First-principles data

When trigonal Mg<sub>6</sub>Sn<sub>2</sub>Ge in P-3m1, No. 164 is calculated with HSE06 hybrid DFT, the calculated bandgap energy is 0.32 eV.
When orthorhombic TiAuGa<sub>2</sub> in Cmcm, No. 63 is calculated with r2SCAN meta-GGA, the electron occupation of the 4p subshell per gallium atom is 2.3 and the centroid of the occupied Ga 4p PDOS (E<sub>F</sub> = 0) is -3.98 eV.
We ran r2SCAN meta-GGA on DyAgPb in P63mc and found that its imaginary part of the interband dielectric function at 3 eV is 16 and its imaginary part of the interband dielectric function at 5 eV is 7.2.
We ran r2SCAN+rVV10 on n-decane (C<sub>10</sub>H<sub>22</sub>) and found that its shear elastic modulus is 5.7 GPa, its modulus of elasticity in tension is 14.3 GPa, its Poisson's ratio (μ) is 0.27, its crystallographic density D<sub>x</sub> is 1.02 g/cm³, its bulk modulus −V(∂P/∂V) is 9.4 GPa and its elastic anisotropy index Aᵁ is 2.3.
When BaSn2F11 in Cmmm is calculated with r2SCAN shifted to the HSE06 gap, the refractive index along the a axis at 589 nm is 1.37, the index of refraction for b-polarized light (589 nm) is 1.42 and the refractive index n<sub>c</sub> at 589 nm is 1.38.
We ran r2SCAN meta-GGA on orthorhombic Cr<sub>2</sub>IrAl<sub>2</sub>B<sub>2</sub> in Cmmm, No. 65 and found that its dip position in the reflection spectrum is 600 nm and its reflectance at the dip minimum is 46 %.
When orthorhombic TaAlB in Cmcm, No. 63 is calculated with r2SCAN meta-GGA, the optical reflectivity R at 450 nm is 47 %, the optical reflectivity R at 550 nm is 42 %, the optical reflectivity R at 633 nm is 39 % and the optical reflectivity R at 650 nm is 38 %.
We ran r2SCAN meta-GGA on hexagonal Dy<sub>2</sub>Mn<sub>3</sub>Cu<sub>9</sub>P<sub>7</sub> in P-6, No. 174 and found that its M<sub>tot</sub> (excl. 4f) is 0.00 μB per formula unit.